Computed values

Ag$_6$ZnSn in Pmm2, No. 25, at 2.5 GPa by PET-MAD-S 1.6 (machine-learned potential) => volume per atom 17.2 A^3/atom